DFT results

## KCa2TaO5 (Immm, No. 71)
r²SCAN results
mass density: 4.887 g/cm³
mean nearest-neighbour distance: 2.157 Å
unit-cell edge length a: 3.955 Å
lattice parameter b: 5.954 Å
c-axis length: 10.97 Å
average distance from the K site to its 10 nearest neighbors: 2.969 Å

## HgGaAlTeS2Se (P1, No. 1)
PBE0 results
remark: doubtful: it includes the strain energy of another functional's geometry
excess enthalpy over a mechanical mixture of P1 HgGaAlS3Se and P1 HgGaAlTe3Se: 11.81 meV per atom

## RbK2InCl4 (P2/m, No. 10)
r²SCAN results
remark: doubtful
hole effective mass (harmonic mean over directions): 3.305 m_e

## SnBr2I2 (C2/c, No. 15)
r2SCAN+D3(BJ) results
unit-cell edge length a: 13.39 Å
lattice parameter b: 6.015 Å
c-axis length: 11.49 Å
mass density: 4.258 g/cm³
mean nearest-neighbour distance: 2.553 Å
interaxial angle β in the conventional cell: 116.2 °
measured: SnBr2I2 (phase not stated): density = 3.631 g/cm³ (288 K)

## MgBeZn2Te4 (R3m), -2.4% biaxial strain in the (10-10) plane
HSE06 results
calculated energy band gap: 2.60 eV

## Nb3Ru (Immm)
PBEsol results
remark: without LO-TO splitting
top zone-centre optical mode: 264 cm-1

## MnFe7N2 (I4/mmm, No. 139)
PET-OMat-S (machine-learned potential) results
remark: not the ground state
lowest optical phonon frequency at Γ (imaginary shown as negative): 80.18 cm-1

## GaAl2P3 (I-4m2, No. 119)
r²SCAN results
remark: without LO-TO splitting
top zone-centre optical mode: 460 cm-1